## VGe2 (vanadium digermanide) in P6222, lattice parameters set to TiGe2 values
PBEsol+SOC results
remark: doubtful
net magnetic moment: 0.05 μB per atom